optB88-vdW//r²SCAN+rVV10 gives the reaction O-H* + AlMe3 → O-AlMe2* + CH4 (AlMe3 = trimethylaluminium) at a full inhibitor layer of bis(dimethylamino)dimethylsilane (bound by SiMe2(NMe2)2 + H* → SiC4H12N* + C2H7N; 2.1 per nm²), less one molecule per cell, on a-SiO$_2$ (4.1 OH/nm²) (simulation cell cross-section 1.45 nm²) (remark: not checked against measurements; one patch of a glass that a learned potential made; the reference layer relaxed to a lower form; the slab has a lower form) a transition-state energy (relative to the separated reactants) of -0.49 eV, an activation barrier (from the adsorbed state) of 0.68 eV, a shift of the transition-state energy by the inhibitor (inhibited less uninhibited surface, each at its best site) of 0.45 eV, a reaction energy (from the separated reactants to the adsorbed products) of -2.24 eV and a reaction energy (from the separated reactants to the separated products) of -2.02 eV.

PBE0-D3(BJ) predicts that gaseous AgMe has a Ag-C distance (centre to ligand) of 2.091 Å, an intrinsic atomic orbital charge on the central Ag of 0.30 e and a Bader charge on the central Ag of 0.20 e.

rev-vdW-DF2 predicts that the SiHN(C(CH$_3$)(NCH$_3$))(CH$_3$) fragment on Ni–Si-terminated NiSi (111) (remark: the surface itself rearranges) has a N-Si bond length within the adsorbate of 1.91 Å and a Si-H bond length within the adsorbate of 1.50 Å.

HSE06-D3//r²SCAN+rVV10 predicts that β-Si$_3$N$_4$(0001) with 6.0 F and 6.0 NH per nm² and adsorbed SiHCl$_3$ (non-dissociative adsorption, θ = 0.67 nm⁻²) (remark: not checked against measurements) has an adsorption energy (negative if bound) of -0.51 eV.

scalar-relativistic PBE0 gives an isolated pair of neutral Cr and Pt atoms (lowest electronic state found, relative to the separate atoms) (remark: not checked against measurements; lacks spin-orbit coupling, which matters here) an interaction energy (1.6 Å apart) of 5.737 eV, an interaction energy (1.8 Å apart) of 0.388 eV and an interaction energy (2 Å apart) of -1.697 eV.

HSE06 on r²SCAN geometries gives the 30° Shockley partial in C in Fd-3m (Burgers vector 1/6⟨112⟩, line along ⟨110⟩, glide plane (111), core structure: glide set, with its core atoms paired along the line, dipole array with cores 11 Å apart) (remark: this method missed its lab check) a highest filled level above the bulk valence band (with a bulk gap of 5.29 eV) of 0.07 eV and a lowest empty level above the bulk valence band (with a bulk gap of 5.29 eV) of 5.12 eV.

PBEsol ΔSCF on HSE06 geometries predicts that an O atom (bonded to 1 Sn at 1.97 Å, 1 In at 2.15 Å and 2 Zn at 2.15 to 2.25 Å; bonded to the added Sn; 3.6 Å into the amorphous InGaZn4O7 from the interface) at Sn on Zn's site with added H (charge +3; 3.3 Å into the amorphous InGaZn4O7 from the interface) in a stack of a-Al$_2$O$_3$/a-InGaZn$_4$O$_7$ stack (remark: atoms' shifts narrowly missed their lab check; one small model of the interface) has a core-level O 1s binding-energy shift (relative to the mean line inside the amorphous InGaZn4O7 without the defect) of 1.17 eV, an initial-state part of the O 1s shift (relative to the mean line inside the amorphous InGaZn4O7 without the defect) of 1.13 eV and a final-state (screening) part of the O 1s shift (relative to the mean line inside the amorphous InGaZn4O7 without the defect) of 0.04 eV.

r²SCAN predicts that wurtzite AlN doped with 41.7% Gd on the cation sites (σ = 0, single SQS configuration, Al$_{28}$Gd$_{20}$N$_{48}$) (remark: the same calculation in r2SCAN+rVV10 missed its lab check) has an optical permittivity perpendicular to c of 5.63 and an optical permittivity along c of 5.66.

HSE predicts that an interstitial P atom ($\mathrm{P_{i}}$) in tetragonal PbTiO$_3$ in P4mm, tetragonal (remark: a lower state may be missing; a further charge may be stable; this method missed its lab check) has a highest stable charge of 5 e and a lowest stable charge of -1 e.

PBEsol on r²SCAN geometries predicts that Ni migration by the vacancy mechanism in CuAl2 in I4/mcm (on Al's site, paired with a vacancy of Al, rich limits set by the pure elements or spontaneous vacancies, ignoring other compounds) (remark: the same calculation in r2SCAN missed its lab check; diffusion in real samples may be far faster) has an activation energy of diffusion with equilibrium vacancies (Cu-rich) of 1.98 eV and an activation energy of diffusion with equilibrium vacancies (Al-rich) of 2.24 eV.

HSE predicts that an N-Ga3 dangling bond near the polar GaN/SiO$_2$ interfaces (0.8 Å into the GaN from interface 2, the N face, (000-1), of GaN against SiO2, total charge 0, reaction: N• + H2 → N-H + H) (remark: one path at one site in one model; not checked against measurements) has an energy of the initial state relative to the neutral dangling bond alone and H2 in the gas of 0.01 eV, an energy of the final state relative to the neutral dangling bond alone and H2 in the gas of -0.46 eV and a reaction energy from separated reactants to separated products of -0.47 eV.

r²SCAN+rVV10 gives the clean Ru(0001) surface after uptake of 23.8 O atoms/nm² (0.76 nm^2 surface supercell) (remark: a rebuilt layer, which a real surface needn't reach; from a provisional projection; r2SCAN+rVV10's magnetism here may be an artefact) a mean ICOHP of the intact back bonds to Ru before the modification (surface Ru bonded to 3 O of the added atoms) of -1.57 eV and a mean ICOHP of the intact back bonds to Ru after the modification (surface Ru bonded to 3 O of the added atoms) of -1.26 eV.

ωB97M-V//ωB97X-D3(BJ) gives the gas-phase dissociation BHMe → BMe + H (remark: not checked against measurements) a bond dissociation energy at 0 K of 3.05 eV.

transition-state theory on HSE06-D3(BJ)//r²SCAN+rVV10 gives the reaction O-[C6H11]* + HfCl4 → O-HfCl3* + [C6H11]Cl at a full inhibitor layer of 3-hexyne (bound by hexyne + H* → C6H11*; 2.5 per nm²) on a-HfO$_2$ (6.7 OH/nm²) (surface cell area 1.19 nm², p = 10 Pa) (remark: not checked against measurements; from a constrained structure, not a true saddle; one patch of a glass that a learned potential made; the separated products may be too high; with estimated vibrations) a log10 of the net rate per site in s⁻¹, ignoring competing reactions (150 °C) of -15.1, a log10 of the net rate per site in s⁻¹, ignoring competing reactions (250 °C) of -9.7 and a log10 of the net rate per site in s⁻¹, ignoring competing reactions (350 °C) of -6.8.

harmonic transition-state theory on optB88-vdW//rev-vdW-DF2 gives the surface reaction Rh(PF$_3$)$_3$(a) → Rh(PF$_3$)$_2$(a) + PF$_3$(a) on Si-terminated MnP-structured RhSi(011) (axes b < a < c) (remark: the same calculation in rev-vdW-DF2 missed its lab check on barriers) a log10 of the forward rate constant in s⁻¹ (200 °C) of 4.9, a log10 of the forward rate constant in s⁻¹ (300 °C) of 6.2, a log10 of the forward rate constant in s⁻¹ (400 °C) of 7.1 and a log10 of the backward rate constant in s⁻¹ (300 °C, per site at unit coverages) of 3.2.

r²SCAN gives W migration by the interstitial mechanism in wurtzite AlN in P63mc (path: the lowest for long-range travel within one plane, charge +2) (remark: the supercell may bias an open shell's anisotropy; not checked against measurements) a lowest principal value of the saddle's elastic dipole less the ground state's orientation average (positive if it expands the crystal) of -0.3 eV, a middle principal value of the saddle's elastic dipole less the ground state's orientation average (positive if it expands the crystal) of 10.5 eV and a highest principal value of the saddle's elastic dipole less the ground state's orientation average (positive if it expands the crystal) of 15.7 eV.

r²SCAN with HSE06 band edges predicts that substitutional Ru on the Y site (RuY) in YAG (Y$_3$Al$_5$O$_{12}$) (remark: less sure for a partly filled d or f shell; a charge may not be stable; an unsure finite-size correction; the carriers may be the host's own; the host's gap may be too narrow) has a transition level above valence band (-2/-3) of 6.03 eV and a transition level below conduction band (-2/-3) of 0.23 eV.

DD-RSH-CAM predicts that interstitial Ru in alpha-AlF3 in R-3c (remark: a lower state may be missing; a further charge may be stable; this method missed its lab check) has a lowest stable charge of -4 e.

r²SCAN gives an O atom (bonded to 1 In, 1 Ga and 2 Zn; to 1 Ga and 2 Zn without the defect; 3.39 Å from the defect) at interstitial H (charge -1; as a hydroxyl; nearest metals Zn at 2.5 Å, Zn at 2.6 Å, Zn at 2.6 Å, In at 2.9 Å and In at 2.9 Å) in amorphous oxide with a metal composition of In:Ga:Zn = 5:1:3 (remark: such values missed their lab check; a learned potential made the glass; metals trap two of the electrons, and in HSE06 such forms are almost never as stable as charge +1; includes a lasting rearrangement of the glass) a quadrupole coupling C_Q of ¹⁷O of 2.55 MHz and a field-gradient asymmetry η of 0.38.

PBE0-D3(BJ) gives gaseous HfF4(OMe2) a dipole moment of 5.44 D, a HOMO energy of -9.30 eV, a theoretical HOMO-LUMO gap of 8.80 eV, a zero-point energy of 237.3 kJ/mol, a standard entropy at 298 K of 451 J/(mol K) and a harmonic wavenumber of the strongest infrared band of 624 cm-1.

LAK with a full core hole on r²SCAN geometries gives an O atom (neighbours Ga at 1.84 Å (which has 4 O), In at 2.07 Å (5 O), In at 2.17 Å (5 O)) in a-InGaZnO$_4$ obtained at a quenching rate of 270 K ps⁻¹ (sample 1, generated by quenching, no defect introduced, smeared by 1 eV, energy axis anchored to the peak position measured for ZnO) (remark: not checked against measurements; a learned potential made the glass) a peak cross-section of the O K-edge absorption (1st of 4 peaks) of 1.07 Mb, a peak cross-section of the O K-edge absorption (2nd of 4 peaks) of 0.79 Mb, a peak cross-section of the O K-edge absorption (3rd of 4 peaks) of 0.47 Mb and a peak cross-section of the O K-edge absorption (4th of 4 peaks) of 0.50 Mb.

PBEsol on r²SCAN geometries predicts that Si on Hf's site (3.4 Å into the monoclinic HfO2(010) from the electrode's outer plane; nearest its centre are Si at 0.0 Å, O at 1.7 Å and O at 1.7 Å) in a stack of monoclinic HfO$_2$(010) sandwiched between TiN(001) electrodes with an excess of 7.5 O atoms/nm² (remark: atoms' shifts narrowly missed their lab check; one small model of the interface) has an initial-state O 1s binding-energy shift caused by the defect (mean over 2 atoms 1.7 Å from the defect's centre, the 3rd highest in value of 3 sorts there) of 0.20 eV, an initial-state O 1s binding-energy shift caused by the defect (one atom 1.7 Å from the defect's centre, the 2nd highest in value of 3 sorts there) of 0.26 eV, an initial-state O 1s binding-energy shift caused by the defect (one atom 1.7 Å from the defect's centre, the highest in value of 3 sorts there) of 0.86 eV, an initial-state O 1s binding-energy shift caused by the defect (one atom 1.8 Å from the defect's centre) of 0.32 eV, an initial-state O 1s binding-energy shift caused by the defect (one atom 3.0 Å from the defect's centre) of 0.02 eV and an initial-state Ti 2p binding-energy shift caused by the defect (one atom 3.0 Å from the defect's centre) of 0.05 eV.

ωB97M(2)//PBE0-D3(BJ) gives the gas-phase reaction Ti(vinyl)(NMe2)3 → Ti(NMe2)3 + vinyl (remark: not checked against measurements) a bond dissociation enthalpy at 298 K of 322.1 kJ/mol.

ωB97M-V//ωB97X-D3(BJ) gives the MoOCl(OH) + O⁻ channel of DEA to gaseous MoO$_2$Cl(OH) (remark: not checked against measurements; unsure, as CCSD(T) disagrees) a thermochemical threshold energy at 0 K of 4.51 eV.